PBEsol predicts that an isolated Sb adatom at the B-type step (triangular microfacet) on Hf(0001) has an E_step − E_terrace (adatom at the lower step edge) of -0.782 eV.
RPBE gives an isolated Mg adatom at the B-type step (triangular microfacet) on Au(111) an E_step − E_terrace (adatom at the lower step edge) of -0.496 eV.
r2SCAN+rVV10 predicts that an isolated Hf adatom at the B-type step (triangular microfacet) on Cu(111) (remark: the adatom is metastable, as it's lower once it enters or rearranges the surface) has an E_step − E_terrace (adatom at the lower step edge) of -1.185 eV.
r2SCAN+rVV10 gives a single Cu adatom at a B step (with a triangular microfacet) of Ag(111) an E_step − E_terrace (adatom at the lower step edge) of -0.617 eV.